With r2SCAN+U, we obtain for Ba₂FeO₆Ti [R3̄m] an atomic volume of 13.4 Å3/atom.
With r2SCAN+U, we obtain for CuCo3O4 [Cmce] a crystallographic density Dx of 6.54 g/cm³ and an energy above the convex hull of competing phases of 49 meV atom⁻¹.
With DFT-PBE, we obtain for double perovskite La₂LiO₆Ru a net magnetic moment μ of 0.00 Bohr magnetons per atom.
Calculations on Cd₂Y [P4/nmm] with DFT-r2SCAN yield a shear modulus of elasticity of 26 GPa and an E of 69 GPa.